hydroxylated monoclinic HfO2(001), with 7.6 bridging OH per nm², surface O atom (bonded to H and 2 Hf; donating an H bond to F; 0.2 Å below the adsorbate-free surface's top heavy atom) beside reacted F2 (split into 2 × F (on Hf)), coverage 0.95 per nm²; HSE06 ΔSCF on r2SCAN+rVV10 geometries (remark: its lab check passed, but had no case like this; other products may be lower); O 1s binding energy (referenced to the vacuum level of the adsorbate-free surface, calibrated to one measured line): 536.74 eV; O 1s binding energy shift relative to the substrate peak: 1.43 eV